formula; space group; case; functional; remark; result
Ge1 Pd1 Sc1; #189; DFT-r2SCAN optimised crystal structure; LAK + Boltzmann transport with a constant mean free path; not checked against measurements; "orbital MR (B ⊥ I, Bλ = 100 T nm, three-axis average) 1.9 %; orbital MR (B ⊥ I, Bλ = 1000 T nm, three-axis average) 45 %; ordinary (orbital) longitudinal magnetoresistance averaged over three axes at a field–mean-free-path product of 100 T nm 1.0 %; ordinary (orbital) longitudinal magnetoresistance averaged over three axes at a field–mean-free-path product of 1000 T nm 20 %"
bare W(110); -; "HfCl4 adsorbed on a full inhibitor layer of HCOOH (bound by HCOOH → CHO2* + ½ H2; 7.4 per nm²), 1.48 nm² cell"; optB88-vdW//r2SCAN+rVV10; not checked against measurements; molecular adsorption energy (negative if bound) -1.58 eV
isolated He⁰–Ca⁰ atom pair; -; CM-frame energies, classical scattering off the repulsive wall of the lowest electronic state found; scalar-relativistic Hartree-Fock; not checked against measurements; "transport cross section at 100 eV 1.34 Å²; transport cross section at 300 eV 0.590 Å²; transport cross section at 1000 eV 0.208 Å²; transport cross section at 3000 eV 0.0621 Å²"
non-crystalline InGaZnO₄ formed by cooling at 3 kelvin per picosecond; -; "O atom (bonded to 1 In, 1 Ga and 2 Zn; 2.98 Å from the defect) at interstitial H (charge -1; as a hydroxyl; nearest metals Zn at 2.5 Å, Zn at 2.6 Å, Ga at 2.7 Å, Zn at 2.8 Å and Ga at 3.2 Å)"; r2SCAN; "not checked against measurements; a learned potential made the glass; metals trap two of the electrons, and in HSE06 such forms are almost never as stable as charge +1; includes a lasting rearrangement of the glass; without the cell's charged background, about 0.2 eV higher per unit of positive charge; with the core hole its sign may differ"; "initial-state ΔBE(O 1s) vs. the O mean in the defect-free film 0.18 eV; initial-state O 1s core-level binding energy shift relative to the same atom in the defect-free structure -0.11 eV"
clean (100) surface of MgO; -; "surface Mg atom (bonded to 5 O, and to O of the adsorbate; 0.1 Å above the adsorbate-free surface's top heavy atom) beside intact adsorbed MeOH, θ = 0.71 nm⁻²"; HSE06 ΔSCF on r2SCAN+rVV10 geometries; -; Mg 2p3/2 core-level shift with respect to the substrate line 0.64 eV
w-Al₀.₈₃Sc₀.₁₇N:Gd with Gd at 2.08% of cation sites; -; no applied stress, one SQS realization with cell contents Al₃₉Sc₈GdN₄₈; HSE06 on r2SCAN+rVV10 geometries; "this method missed its lab check; 4f levels left out"; theoretical bandgap (counting any defect levels) 5.03 eV
aqueous cleavage of the Si-O bond of Si(C3H7)(OH)2-OSiH3 (a cluster model of a low-k film or a silane's monolayer) by F⁻; -; 1 M etchant, 3 more waters treated explicitly, associative channel; ωB97M-V/SMD//B3LYP-D4; this method missed its lab check; "Gibbs free energy barrier at 25 °C (largest rise from the reactants or any preceding minimum) 65.8 kJ mol⁻¹; log10 of the pseudo-first-order Eyring rate constant per bond in s⁻¹ at 25 °C and 1 mol/L etchant 1.3; Eyring log(k_2/M⁻¹ s⁻¹) per bond at 25 °C and infinite dilution 1.3"
adsorbate-free Si(001)-(2×1); -; "reaction AsH2C(CH3)3(g) → AsHC(CH3)3* + H* (dissociative adsorption; AsHC(CH3)3 goes to the Si atom and H to the Ge atom) at neighbouring atoms of two dimers in one row (bare Si and bare Ge), surface cell area 2.36 nm²"; rev-vdW-DF2//r2SCAN+rVV10; "r2SCAN+rVV10 missed its lab check on barriers; a state with two lone dangling bonds may have a lower, spin-polarized form"; "activation energy with respect to the adsorbed reactant 0.44 eV; energy of the transition state above the separated reactants -0.83 eV; reverse activation energy 0.71 eV"
bixbyite In₂O₃; #206; zinc incorporated on the indium sublattice, charge +1, spin 1, on the In site with 6 O at a mean 2.19 Å, about C2 symmetry, nucleus: In with 6 O at 2.15 to 2.26 Å, 2.26 Å from the atom with the most spin, mean of 2 alike; PBEsol on HSE06 geometries; a lower, rearranged state exists; "NQCC of ¹¹⁵In 156 MHz; net unpaired spin inside the atomic Voronoi polyhedron -0.004 electrons"
low-cristobalite SiO₂(101) with 4.9 single silanol groups per square nanometre; -; "reaction O-H* + Ir(MeCp)(chd) → O-Ir(chd)* + MeCpH (first ligand exchange; chd = 1,3-cyclohexadiene), surface cell area 1.63 nm²"; transition-state theory on HSE06-D3(BJ)//r2SCAN+rVV10; "r2SCAN+rVV10 missed its lab check on barriers; the products lie above the transition state"; "log10 k (s⁻¹) for barrier crossing from the adsorbed state, 100 °C -10.3; log10 k (s⁻¹) for barrier crossing from the adsorbed state, 200 °C -5.6; log10 k (s⁻¹) for barrier crossing from the adsorbed state, 300 °C -2.5; log10 k (s⁻¹) for barrier crossing from the adsorbed state, 400 °C -0.3"
Cu2O(100) with 5.6 bridging OH per nm² (a model of copper's native oxide); -; reaction O-H* + Mo(NtBu)2(NMe2)2 → O-Mo(NtBu)2(NMe2)* + HNMe2 (Mo(NtBu)2(NMe2)2 = bis(tert-butylimido)bis(dimethylamido)molybdenum), 1.43 nm² cell; r2SCAN+rVV10; not checked against measurements; "reaction energy before product desorption, relative to the separated reactants -2.07 eV; ΔE_rxn (separated reactants → separated products) -1.51 eV; desorption energy of the gaseous by-product 0.56 eV"
gas-phase dissociative ionization e⁻ + TaCl4(NHMe) → TaCl3(NHMe) + Cl⁺ + 2 e⁻; -; -; B2GP-PLYP-D3(BJ)//ωB97X-D3(BJ); not checked against measurements; 0 K thermochemical threshold energy 16.84 eV
CH₃CHCH adsorbed on the Mo(321) surface; -; -; rev-vdW-DF2; some starts fell apart, so it may be short-lived; "adsorbate net charge from Bader charge analysis -1.10 e; ΔWF on adsorption, 1.11 nm² per adsorbate -0.38 eV; highest harmonic wavenumber of the adsorbate 3025 cm⁻¹"
pristine p(2×2)-reconstructed Si(100) with buckled dimers; -; C atom (bonded to 3 H and O) of intact adsorbed SiMe3(OMe), θ = 0.85 nm⁻²; r2SCAN+rVV10; at best metastable, as a reacted form is lower; "r(C-H) 1.09 Å; r(C-O) 1.47 Å; Δz above the uppermost heavy atom of the adsorbate-free surface 1.2 Å"
amorphous Ga-Zn oxide (Ga:Zn = 5:1); -; "O atom (bonded to 3 Ga; 3.54 Å from the defect) at an O vacancy (charge 0; the missing O was bonded to 2 Ga and 2 Zn; nearest metals Ga at 1.5 Å, Ga at 1.7 Å, Zn at 2.5 Å, Zn at 2.6 Å and Ga at 3.3 Å)"; HSE06 on r2SCAN geometries; "such values missed their lab check; a learned potential made the glass"; ¹⁷O NMR quadrupolar coupling parameter C_Q 5.28 MHz
reactant complex of the gas-phase reaction Si(CH3)3(N(CH3)2) + HOSiH2OSiH2OH → Si(CH3)3(OSiH2OSiH2OH) + HN(CH3)2; -; "singlet; second reactant: a molecular model of a pair of neighbouring silanols; surface modeled: silica"; PW6B95-D3(BJ)//ωB97X-D3(BJ); not checked against measurements; ΔH_298 with respect to the isolated reactants -46.1 kJ mol⁻¹